DFT results

Crystal  System  Functional  Remark  Initial-state chemical shift of the O 1s binding energy from its mean in the defect-free film [eV]  Initial-state O 1s core-level binding energy shift relative to the same atom in the defect-free structure [eV]
a-InGaZnO<sub>4</sub> (cooling rate 270 K/ps)  O atom (bonded to 1 In and 3 Zn; 3.04 Å from the defect) at an O vacancy (charge 0; the missing O was bonded to 1 In, 2 Ga and 1 Zn; nearest metals In at 1.2 Å, Ga at 1.7 Å, Ga at 2.3 Å, Zn at 2.6 Å and In at 3.6 Å)  r²SCAN  not checked against measurements; a learned potential made the glass; with the core hole its sign may differ  -0.16  0.19